Crystal & Space group & Case & Functional & Remark & Result \\
\hline
Ta$_{3}$MoN$_{4}$ & P2/m & boron substitutional on nitrogen (B$_\text{N}$) (next to 1 Mo and 5 Ta), on 1 of 16 sublattice sites & r²SCAN+SOC & - & density of states within about 0.4 eV of the Fermi level 0.305 states/eV per atom \\
SrRh$_{2}$B$_{2}$N & I4/mmm & - & r²SCAN+D3(BJ)-ATM & - & density of states within about 0.4 eV of the Fermi level 0.250 states/eV per atom \\
Sc$_{12}$GaAl$_{3}$ & P4/mmm & neutral scandium vacancy (V$_\text{Sc}$) (site 4 of 5), supercell size: 32 atoms & HSE06 & - & density of states within about 0.4 eV of the Fermi level 1.011 states/eV per atom \\
Sc$_{7}$P$_{3}$ & P6$_{3}$mc & tungsten substitutional on scandium (W$_\text{Sc}$) (site 1 of 3), on 1 of 28 sublattice sites & WC & - & density of states within about 0.4 eV of the Fermi level 0.957 states/eV per atom \\
IrRhIn$_{2}$ & P4/mmm & - & r²SCAN+SOC & - & density of states within about 0.4 eV of the Fermi level 0.408 states/eV per atom \\
Ca$_{3}$Sc$_{2}$HfAs$_{6}$ & C2/m & - & r2SCAN & - & density of states within about 0.4 eV of the Fermi level 0.421 states/eV per atom \\
SrMgZn & P$\bar{6}$m2 & - & PBEsol & - & density of states within about 0.4 eV of the Fermi level 0.763 states/eV per atom \\
Sc3Au2Zn4 & C2/m & - & optB86b-vdW & - & density of states within about 0.4 eV of the Fermi level 0.649 states/eV per atom \\
ZrWN$_{2}$ & P$\bar{6}$ & hafnium substitutional on zirconium (Hf$_\text{Zr}$) (3-fold site), x_Hf = 16.7% & rev-vdW-DF2 & - & density of states within about 0.4 eV of the Fermi level 0.169 states/eV per atom \\
Ti5GaSi2 & I4/mcm & neutral Ti vacancy (11-fold site), 32-atom cell & HSE06 & - & density of states within about 0.4 eV of the Fermi level 0.767 states/eV per atom \\
HfNb$_{2}$AlC$_{2}$ & P6$_{3}$/mmc & neutral interstitial oxygen (O$_\text{i}$), supercell size: 48 atoms & HSE06 & - & density of states within about 0.4 eV of the Fermi level 0.249 states/eV per atom \\
Ti$_{4}$FeZn & P4/mmm & neutral titanium vacancy (V$_\text{Ti}$) (13-fold site), supercell size: 24 atoms & TM & - & density of states within about 0.4 eV of the Fermi level 1.021 states/eV per atom \\
tetragonal Mo$_{2}$WTiSi$_{8}$ & P4/mmm, tetragonal & neutral tungsten-site vacancy (VW), 48-site supercell & optB88-vdW & - & density of states within about 0.4 eV of the Fermi level 0.277 states/eV per atom \\
Hf$_{2}$Pt$_{9}$Sb & P4/mmm & - & LDA & - & density of states within about 0.4 eV of the Fermi level 0.405 states/eV per atom \\
La$_{2}$Pd$_{6}$Zn & P$\bar{3}$m1 & neutral lanthanum vacancy (V$_\text{La}$), supercell size: 27 atoms & HISS & - & density of states within about 0.4 eV of the Fermi level 0.214 states/eV per atom \\
Ni3Ti-type TiPt$_{3}$ & - & germanium substitutional on titanium (Ge$_\text{Ti}$) (site 2 of 2), on 1 of 12 sublattice sites & HSE06 & - & density of states within about 0.4 eV of the Fermi level 0.252 states/eV per atom \\
V$_{2}$Ru$_{3}$Ir$_{3}$ & Pm & neutral iridium vacancy (Vac$_\text{Ir}$) (site 2 of 3), supercell size: 32 atoms & HSE12s & - & density of states within about 0.4 eV of the Fermi level 0.676 states/eV per atom \\
Ni$_{3}$W & Pm$\bar{3}$m & - & WC & - & density of states within about 0.4 eV of the Fermi level 1.476 states/eV per atom; spin polarisation near the Fermi level 20.44 %; largest spin moment on one atom 0.520 μB \\
rock-salt indium monoarsenide & - & molybdenum substitutional on indium (Mo$_\text{In}$), on 1 of 16 sublattice sites & HSE06 & doubtful & density of states within about 0.4 eV of the Fermi level 0.346 states/eV per atom \\
NiAs-type aluminium arsenide & P6$_{3}$/mmc & chromium substitutional on aluminum (Cr$_\text{Al}$), on 1 of 18 sublattice sites & revTPSS & - & density of states within about 0.4 eV of the Fermi level 0.201 states/eV per atom; spin polarisation near the Fermi level 8.66 %; net spin moment of the cell 2.866 μB; largest spin moment on one atom 2.927 μB \\
Rb$_{4}$PtAs$_{2}$ & R$\bar{3}$m & - & rev-vdW-DF2 & - & density of states within about 0.4 eV of the Fermi level 0.673 states/eV per atom \\
inverse Heusler Mn$_{2}$CoGe & F$\bar{4}$3m & - & TM & doubtful & density of states within about 0.4 eV of the Fermi level 0.646 states/eV per atom; spin polarisation near the Fermi level 83.94 %; largest spin moment on one atom 2.754 μB \\
Mg2VO4 & Fd-3m & Ag substituting for V, 1 in 4 & r2SCAN & - & density of states within about 0.4 eV of the Fermi level 0.172 states/eV per atom; largest spin moment on one atom 0.799 μB \\
CaYNi$_{4}$Si$_{4}$ & Cmmm & - & PBEsol & - & density of states within about 0.4 eV of the Fermi level 0.628 states/eV per atom \\
B2 WMo & - & niobium substitutional on tungsten (Nb$_\text{W}$), x_Nb = 25% & r2SCAN & - & density of states within about 0.4 eV of the Fermi level 0.470 states/eV per atom \\
Ge$_{14}$Sb$_{2}$Se$_{19}$ & P1 & closely spaced dopants & r²SCAN+rVV10 & - & density of states within about 0.4 eV of the Fermi level 0.256 states/eV per atom \\
Au$_{7}$AgSn$_{2}$Sb$_{2}$ & C2/m & neutral antimony vacancy (V$_\text{Sb}$), supercell size: 24 atoms & BEEF-vdW & - & density of states within about 0.4 eV of the Fermi level 0.380 states/eV per atom \\
CuBi$_{4}$Te$_{7}$ & P$\bar{3}$m1 & - & HSE06+D3(BJ) & - & density of states within about 0.4 eV of the Fermi level 0.359 states/eV per atom \\
Fe$_{12}$PtPd$_{3}$ & Im$\bar{3}$m & copper substitutional on palladium (Cu$_\text{Pd}$), on 1 of 6 sublattice sites & PBEsol & - & density of states within about 0.4 eV of the Fermi level 1.180 states/eV per atom; spin polarisation near the Fermi level -38.02 %; net spin moment of the cell 65.67 μB; largest spin moment on one atom 2.712 μB \\
NbV$_{4}$B$_{6}$ & Cmmm & - & PBEsol & - & density of states within about 0.4 eV of the Fermi level 0.358 states/eV per atom \\
Sr$_{2}$IrGa$_{2}$ & C2/m & - & r²SCAN+SOC & - & density of states within about 0.4 eV of the Fermi level 0.634 states/eV per atom \\
ZrNbMo & Imma & neutral molybdenum on the zirconium site (Mo$_\text{Zr}$), supercell size: 36 atoms & r²SCAN+D3(BJ) & - & density of states within about 0.4 eV of the Fermi level 0.914 states/eV per atom \\